First-principles data

We ran r2SCAN on r2SCAN+rVV10 geometries on a surface Hf atom (bonded to 4 O and 2 F, and to C of the adsorbate; 1.1 Å below the adsorbate-free surface's top heavy atom) beside intact adsorbed SiMe3(NHSiMe3) on HfO2(001) (monoclinic, fluorinated, bridging F: 7.6 nm⁻²) (θ = 0.95 nm⁻²) (remark: one of several forms of this termination; the surface is metastable, as it has a lower form; less sure, as electrons probably drifted into a level that the hole pulls down) and found that its net Bader charge of the core-ionized hafnium atom, core-hole charge included is 2.78 e.